As1 In3 Sb2 (P-3m1, no. 164), 17% unlike-species pairs, P-3m1 ordering; PBEsol+D3(BJ) (remark: doubtful: it includes the strain energy of another functional's geometry); energy measured from that of the P-3m1 ordering with an unlike-pair fraction of 33% 0.489 meV per atom